Simulation summary

Within r²SCAN+rVV10, the etch step *In + *OH + HF(g) + NH3(g) → *In-F + H2O(g) + NH3(g) (HF turning OH into H2O, with NH3 as the proton's relay) on hydroxylated bixbyite In2O3(111), with 3.4 bridging OH per nm² (1.78 nm² cell) (remark: the saddle covers only a later part of the step) is found to have a In-F distance at the transition state (a bond that the reaction forms) of 2.10 Å, a N-H distance at the transition state (a bond that the reaction forms) of 1.04 Å, a O-H distance at the transition state (a bond that the reaction forms) of 1.14 Å, a F-H distance at the transition state (a bond that the reaction breaks) of 1.72 Å, a N-H distance at the transition state (a bond that the reaction breaks) of 1.39 Å and a O-In distance at the transition state (a bond that the reaction breaks, shorter of two) of 2.22 Å.